First-principles data

We ran DD-PBE0 on HSE06 geometries on a complex of Sc on the Hf site and the H interstitial (Sc_Hf–H_i) in monoclinic HfO2 (P21/c) (charge +1, spin 1/2, about C1 symmetry, nucleus: Hf with 7 O at 2.05 to 2.21 Å, 2.19 Å from the atom with the most spin) (remark: the isotropic part lacks core polarization) and found that its ¹⁷⁷Hf Fermi contact hyperfine interaction is -15.8 MHz and its dipolar ¹⁷⁷Hf hyperfine coupling constant T (A∥ = a_iso + 2T) is -0.74 MHz.